crystal; method; remark; energy barrier measured from the isolated adsorbed reactants [eV]
elementary step *MoO2Br2 + *BH2 → *MoO2Br + *BH2Br on the Mo(110) surface; optB88-vdW//rev-vdW-DF2; the same calculation in rev-vdW-DF2 missed its lab check; 1.04
CCCCHO* + O* -> CCCCO* + OH* on Ru (10-11); optB88-vdW//rev-vdW-DF2; the same calculation in rev-vdW-DF2 missed its lab check; 2.06